Simulation summary

formula  space group  functional  remark  K/G  v_l [km s⁻¹]  transverse acoustic velocity [km s⁻¹]  Debye sound velocity v_D [km s⁻¹]  Debye temperature [K]  minimum lattice thermal conductivity [W m⁻¹ K⁻¹]
BiO8Sc2Ta  Cmmm  r²SCAN  -  2.08  6.69  3.62  4.04  521  1.5
SnTiV2  P4_2/mmc  r²SCAN  metallic, and in good metals electrons carry most of the heat  1.97  5.35  2.94  3.28  382  0.96
La2HfN2Se2  I4/mmm  r²SCAN  -  1.57  5.01  2.94  3.26  357  0.82
orthorhombic silicon(IV) sulfide  Ibam  r2SCAN+rVV10  -  2.10  3.65  1.97  2.20  226  0.50
CrHf2Pd  P4/mmm  r²SCAN  metallic, and in good metals electrons carry most of the heat  2.60  4.03  2.03  2.27  262  0.67
GeSc2Se4  Fd-3m  r2SCAN+rVV10  -  6.73  3.90  1.37  1.56  158  0.43
MnSb2Y6  P-62m  r2SCAN+rVV10  metallic, and in good metals electrons carry most of the heat  1.55  4.50  2.65  2.94  288  0.59
AsBiSr2Zn  Cmc2_1  r2SCAN+rVV10  -  1.43  3.59  2.16  2.39  228  0.45